Simulation summary

- isolated neutral Ne–Al diatomic system, pair energy minus the sum of the isolated-atom energies, lowest state found: scalar-relativistic CCSD(T) (remark: not checked against measurements) interaction energy (1.5 Å apart) 3.504 eV, interaction energy (1.6 Å apart) 2.517 eV, interaction energy (1.8 Å apart) 1.407 eV, interaction energy (2 Å apart) 0.827 eV, interaction energy (2.2 Å apart) 0.484 eV, interaction energy (2.4 Å apart) 0.274 eV
- an isolated pair of neutral K and Ir atoms, lowest electronic state found, relative to the separate atoms: scalar-relativistic PBE0 (remark: not checked against measurements; lacks spin-orbit coupling, which matters here) interaction energy (1 Å apart) 139.6 eV, interaction energy (1.1 Å apart) 87.25 eV, interaction energy (1.2 Å apart) 54.84 eV, interaction energy (1.3 Å apart) 34.20 eV, interaction energy (1.4 Å apart) 20.92 eV, interaction energy (1.5 Å apart) 12.45 eV
- isolated neutral Sb–W diatomic system, pair energy minus the sum of the isolated-atom energies, lowest state found: scalar-relativistic LDA (remark: not checked against measurements) interaction energy (0.9 Å apart) 451.9 eV, interaction energy (1 Å apart) 285.8 eV
- isolated neutral Ni–Ag diatomic system, pair energy minus the sum of the isolated-atom energies, lowest state found: scalar-relativistic PBE0 (remark: not checked against measurements) interaction energy (2.2 Å apart) -1.466 eV